First-principles data

At the SevenNet-0 (machine-learned potential) level, monoclinic Bi4 Ge1 Sn1 Te8 (C2/m) (remark: doubtful: it includes the strain energy of another functional's geometry) shows an enthalpy of formation of -0.26 eV/atom.

At the HSE06@PBE level, the (11-20) facet of trigonal Al2 As1 P1 (P3m1) (4.0 Å film) shows an E_vac − E_VBM of 6.28 eV.

According to r2SCAN meta-GGA, the (010) facet of monoclinic Al1 In2 N4 Sc1 (Cm) (6.9 Å film) (remark: doubtful: it includes the strain energy of another functional's geometry) has an E_surf of 1.51 J/m2.

According to DFT (PBEsol), the (110) surface of tetragonal WSi2 (I4/mmm) (11.3 Å film) has a density of states N(E) averaged over approximately E_F ± 0.2 eV of 0.458 states/eV per atom.